Computed values

a free-standing (100) film of 7 cation layers cut from rock salt (Fm-3m) MgO, 3×3 cell, bare, doped with 1 Zn for Mg per 79 Å² cell, dopants in the middle layers by r2SCAN on r2SCAN+rVV10 geometries (remark: not checked against measurements) → solution energy (taking up wurtzite ZnO and giving off rock-salt MgO) 0.183 eV per Zn, size of the change in the vacuum-level discontinuity caused by doping 0.00 eV
freestanding (001)-oriented Hf0.5Zr0.5O2 thin film 6 cation layers thick, cut from the ferroelectric orthorhombic Pca2_1 phase, c as polar axis, alternating Hf and Zr planes, 1×2 cell, positive face terminated by 2 OH⁻ and negative face by 2 H⁺, 1 Zn for Hf with 1 O vacancy per cell of 53 Å², dopants in the mid-slab layers by r2SCAN+rVV10 (remark: not checked against measurements; the doped film is only metastable; includes a rearrangement of a face) → Zn incorporation energy (source: wurtzite ZnO, sink: monoclinic HfO2) 1.247 eV per Zn